At the LDA+U level, SbFeO3 in R3c (+1% biaxial strain in the (0001) plane, other dimensions held) shows a maximum local spin moment of 4.222 μB. According to PBE, HgMn4O8 in C2/m (same cell size and shape as Mn4ZnO8) has a maximum local spin moment of 3.265 μB. According to PBE, As2MnNa2Zn in P-4m2 (same cell size and shape as Na2MnZnSb2) has a maximum local spin moment of 3.924 μB. At the PBE0 level, MnSe in R-3m (same cell size and shape as MnS) shows a maximum local spin moment of 4.287 μB.